Computed values

clean Mo(110) surface, surface Mo atom (bonded to 10 Mo, and to Si of the adsorbate; 0.1 Å above the adsorbate-free surface's top heavy atom) beside the adsorbed product of the step SiH2* → SiH* + H* (earlier: SiH4 dissociates at its bond to H, then the fragment gives H to the face), 0.89 nm⁻² coverage by r²SCAN ΔSCF on r²SCAN+rVV10 geometries (remark: its lab check passed, but had no case like this; the product may have lower forms) -> Mo 3d5/2 core-electron binding energy (CEBE) from E_F on a scale anchored to one measured line 227.78 eV, XPS chemical shift of Mo 3d5/2 from the substrate component -0.11 eV, initial-state component of the Mo 3d5/2 binding energy shift with respect to the substrate line 0.02 eV, final-state term of ΔE_B(Mo 3d5/2) relative to the substrate peak -0.13 eV